We ran harmonic transition-state theory on RPBE//rev-vdW-DF2 on RuO2* → RuO* + O* on Ru(0001) precovered with 5.9 I/nm² (in-plane cell area 1.02 nm²) (remark: the barrier may be too high, as the path starts above the reactants' lowest state) and found that its log10 of the forward rate constant in s⁻¹ (200 °C) is 8.0, its log10 of the forward rate constant in s⁻¹ (300 °C) is 8.8, its log10 of the forward rate constant in s⁻¹ (400 °C) is 9.4 and its log10 of the backward rate constant in s⁻¹ (300 °C, per site at unit coverages) is 4.0.

When the gas-phase dissociative ionization e⁻ + GaBr3(thf) → GaBr3 + THF⁺ + 2 e⁻ (thf: tetrahydrofuran) is calculated with PBE0-D3(BJ)//ωB97X-D3(BJ) (remark: not checked against measurements), the thermochemical threshold energy at 0 K is 10.14 eV.

We ran r²SCAN-D4/SMD//B3LYP-D4 on the aqueous cleavage of the Ge-Si bond of GeH-Si at a corner of a ten-atom cage cut from silicon and capped with H, as on a (111) face, with Si elsewhere (a cluster model of SiGe) by OH⁻ (microsolvated by 3 additional H2O, c(etchant) = 1 mol/L, direct path without an adduct) (remark: this method missed its lab check) and found that its Gibbs energy of the reactant complex relative to the separated reactants (25 °C) is 28.7 kJ/mol, its Gibbs energy of the intermediate relative to the separated reactants (with the bond broken and a new group on the center, 25 °C) is 110.1 kJ/mol, its Gibbs energy of the second transition state relative to the separated reactants (H transfer, 25 °C) is 112.0 kJ/mol and its Gibbs energy of the product complex relative to the separated reactants (25 °C) is 46.2 kJ/mol.

When the gas-phase reaction InEt3 + NH3 → InEt2(NH2) + C2H6 is calculated with transition-state theory on ωB97M(2)//PBE0-D3(BJ) (remark: not checked against measurements; the barrier from the reactants' complex may be much higher), the log10 of the rate per molecule in s⁻¹ under 100 Pa of the co-reactant (200 °C) is -5.2, the log10 of the rate per molecule in s⁻¹ under 100 Pa of the co-reactant (300 °C) is -3.8 and the log10 of the rate per molecule in s⁻¹ under 100 Pa of the co-reactant (400 °C) is -2.9.

When an In atom (with a share of the trapped electrons; neighbours O at 2.12, 2.17 and 2.63 Å; nearest metal Zn at 2.73 Å; 2.98 Å from the defect) at interstitial H (charge -1; as a hydroxyl; nearest metals In at 2.5 Å, Zn at 2.5 Å, In at 2.8 Å, Ga at 2.9 Å and In at 3.0 Å) in amorphous InGaZnO4 of low density (4.75 g/cm³) is calculated with r²SCAN ΔSCF (remark: not checked against measurements; a learned potential made the glass; metals trap two of the electrons, and in HSE06 such forms are almost never as stable as charge +1; without the cell's charged background, about 0.2 eV higher per unit of positive charge), the core-level In 3d binding-energy shift (relative to its element's mean in the defect-free film) is -0.22 eV.

We ran CCSD(T)//ωB97X-D3(BJ) on the gas-phase ligand exchange BBr3 + AlH3 → BHBr2 + AlH2Br (remark: not checked against measurements; its basis overbinds saddles with such heavy atoms, so the barrier is probably too low) and found that its transition-state enthalpy at 298 K (relative to the separated reactants, singlet path, step 2 of 2) is -109.4 kJ/mol.

We ran HSE06 ΔSCF on r²SCAN geometries on a Zn atom (neighbours O at 1.94, 1.95, 1.96 and 2.09 Å; nearest metal Zn at 2.91 Å; 2.46 Å from the defect) at interstitial H (charge +1; as a hydroxyl; nearest metals Zn at 2.4 Å, Zn at 2.5 Å, Zn at 2.5 Å, Zn at 2.6 Å and Zn at 2.7 Å) in amorphous oxide of In and Zn in the atomic ratio 1:5 (remark: not checked against measurements; a learned potential made the glass; includes a lasting rearrangement of the glass; without the cell's charged background, about 0.2 eV higher per unit of positive charge) and found that its core-level Zn 2p binding-energy shift (relative to its element's mean in the defect-free film) is 0.09 eV.

When the formation of Rh(acac)* and CH3C(O)CHC(CH2)O* from the adsorbed acetylacetonato complex Rh(CH3C(O)CHC(CH2)O)(acac) on Rh(211) (acac: acetylacetonate) is calculated with r²SCAN+rVV10//rev-vdW-DF2 (remark: the same calculation in rev-vdW-DF2 missed its lab check; the slab's lower magnetic state isn't used), the activation barrier from the adsorbed reactant is 0.91 eV.

We ran ωB97M-V//ωB97X-D3(BJ) on the gas-phase dissociation MgCl(NCO)⁺ → Mg(NCO)⁺ + Cl (remark: not checked against measurements) and found that its dissociation energy at 0 K is 1.98 eV.

We ran CCSD(T)//ωB97X-D3(BJ) on the gas-phase dissociative ionization e⁻ + AlMe(PH3) → AlMe⁺ + PH3 + 2 e⁻ (remark: not checked against measurements) and found that its thermochemical threshold energy at 0 K is 7.94 eV.

We ran HSE06 on Ni on Mo's site in free-standing monolayer 2H-MoTe2 (remark: a hybrid suits the metal reservoir poorly; not checked against measurements) and found that its formation energy when neutral (from fcc Ni and bcc Mo) is 2.30 eV.

We ran r²SCAN+rVV10 on Sb4/Ta(110) (minimum-energy piled-up or vertical arrangement) and found that its shortest Sb-Sb distance within the cluster is 2.65 Å, its shortest distance to a surface Ta atom is 2.76 Å, its net Bader charge on the cluster is -1.28 e, its net Hirshfeld spin moment on the cluster is 0.0 μB and its adhesion energy against the free cluster frozen in this shape (positive if bound) is 8.10 eV.